{"formula": "CH2C(CH2)O/Ru(10-15) adsorption system", "xc": "RPBE//rev-vdW-DF2", "remark": "the same calculation in rev-vdW-DF2 missed its lab check", "formation energy E_f with respect to gaseous CH4, H2O and H2 [eV]": 2.99}
{"formula": "Cl_i in a-InGaZnO4", "case": "at a site where it rests at charge -1 as a chloride ion, with Cl bonded to In at 2.57 Å, In at 2.81 Å, In at 2.93 Å, Fermi level at the conduction band minimum, against ½Cl2", "xc": "HISS", "remark": "a learned potential made the glass; not checked against measurements; one site in one model; includes a lasting rearrangement of the glass", "defect formation energy E^f[X^q] for q = -1 [eV]": -1.68}
{"formula": "Al(CH3)Cl adsorbed on Mo(111)", "xc": "r2SCAN+rVV10//rev-vdW-DF2", "remark": "the same calculation in rev-vdW-DF2 missed its lab check; some starts fell apart, so it may be short-lived", "formation energy relative to Al(s), CH4(g), HCl(g) and H2(g) [eV]": -3.40}
{"formula": "RhO(MeCp) adsorbed on Rh(111)", "xc": "rev-vdW-DF2", "remark": "this method missed its lab check", "formation energy relative to Rh(s), CH4(g), H2O(g) and H2(g) [eV]": 5.90}
{"formula": "CH2C(CH2)O/Ir(111) adsorption system", "xc": "r2SCAN+rVV10//rev-vdW-DF2", "remark": "the same calculation in rev-vdW-DF2 missed its lab check", "formation energy E_f with respect to gaseous CH4, H2O and H2 [eV]": 2.22}